Calculated properties

Diffusion of interstitial chlorine in NiSi in Pnma (parallel to [010], the direction of highest diffusivity, in Cl$_2$ gas at 1 bar, treated as a dilute solid solution with no compound phases, at equilibrium Cl replaces one Si and pushes it off its site) was studied in r²SCAN+rVV10 + harmonic transition-state theory on rescaled r²SCAN geometries and vibrations (remark: not checked against measurements; the small cell strains the interstitial, raising its energy; the small cell strains the saddle, raising its energy; one saddle of the network is mostly a move of host atoms, with an assumed prefactor; an unconverged hop may be higher; a lower path may have been missed; reaching this path from the most stable site may cost more), where its common logarithm of the permeability coefficient in atoms per metre per second at 100 °C equals -66.6, its common logarithm of the permeability coefficient in atoms per metre per second at 400 °C equals -28.9 and its common logarithm of the permeability coefficient in atoms per metre per second at 800 °C equals -11.4.
Within RPBE + harmonic transition-state theory on rescaled r²SCAN geometries and vibrations, diffusion of interstitial hydrogen in ZrB$_2$ in P6/mmm (tunnelling ignored, direction of most rapid transport, along the (001) planes, exposed to 1 bar of H$_2$ gas, dilute limit assumed, formation of compounds disregarded) (remark: not checked against measurements) is found to have a common logarithm of the permeability coefficient in atoms per metre per second at 100 °C of -9.0, a common logarithm of the permeability coefficient in atoms per metre per second at 400 °C of 3.5 and a common logarithm of the permeability coefficient in atoms per metre per second at 800 °C of 9.2.
Within r²SCAN+rVV10 + harmonic transition-state theory on rescaled r²SCAN geometries and vibrations, diffusion of interstitial hydrogen in Mo$_3$Si in Pm$\bar{3}$n (tunneling neglected, 1 bar H$_2$, assuming a dilute solution and no compound formation) (remark: not checked against measurements) is found to have a common logarithm of the permeability coefficient in atoms per metre per second at 100 °C of 0.3, a common logarithm of the permeability coefficient in atoms per metre per second at 400 °C of 8.7 and a common logarithm of the permeability coefficient in atoms per metre per second at 800 °C of 12.5.
Within r²SCAN + harmonic transition-state theory, diffusion of interstitial oxygen in RhAl in Pm$\bar{3}$m (p(O$_2$) = 1 bar, dilute-solution approximation, compound formation neglected) (remark: not checked against measurements) is found to have a common logarithm of the permeability coefficient in atoms per metre per second at 100 °C of 8.7, a common logarithm of the permeability coefficient in atoms per metre per second at 400 °C of 12.9 and a common logarithm of the permeability coefficient in atoms per metre per second at 800 °C of 14.9.
Within RPBE + harmonic transition-state theory on rescaled r²SCAN geometries and vibrations, diffusion of interstitial fluorine in IrAl in Pm$\bar{3}$m (HF and H$_2$ partial pressures of 1 bar each, dilute-solution approximation, compound formation neglected) (remark: not checked against measurements; the real crystal is probably full of vacancies, unlike this ideal one) is found to have a common logarithm of the permeability coefficient in atoms per metre per second at 100 °C of -51.2, a common logarithm of the permeability coefficient in atoms per metre per second at 400 °C of -20.4 and a common logarithm of the permeability coefficient in atoms per metre per second at 800 °C of -6.1.
Within RPBE + harmonic transition-state theory on rescaled r²SCAN geometries and vibrations, diffusion of interstitial carbon in Cu in Fm$\bar{3}$m (CH$_4$ and H$_2$ partial pressures of 1 bar each, dilute-solution approximation, compound formation neglected) (remark: the same calculation in r2SCAN missed its lab check on diffusivities) is found to have a common logarithm of the permeability coefficient in atoms per metre per second at 100 °C of -34.4, a common logarithm of the permeability coefficient in atoms per metre per second at 400 °C of -6.3 and a common logarithm of the permeability coefficient in atoms per metre per second at 800 °C of 6.9.
Within RPBE + harmonic transition-state theory on rescaled r²SCAN geometries and vibrations, diffusion of interstitial nitrogen in TiAl$_3$ in I4/mmm (fastest direction, in the (001) plane, at 1 bar N$_2$, assuming a dilute solution and no compound formation) (remark: not checked against measurements; beyond the dilute limit, so only a formal value) is found to have a common logarithm of the permeability coefficient in atoms per metre per second at 100 °C of 5.7 and a common logarithm of the permeability coefficient in atoms per metre per second at 400 °C of 11.2.
Within r²SCAN + harmonic transition-state theory, diffusion of interstitial sulfur in CuAl$_2$ in I4/mcm (H$_2$S/H$_2$ atmosphere with 1 bar of each gas, along the fastest direction [001], extrapolated from the dilute regime assuming no compound forms) (remark: not checked against measurements) is found to have a common logarithm of the permeability coefficient in atoms per metre per second at 100 °C of -5.0, a common logarithm of the permeability coefficient in atoms per metre per second at 400 °C of 6.1 and a common logarithm of the permeability coefficient in atoms per metre per second at 800 °C of 11.4.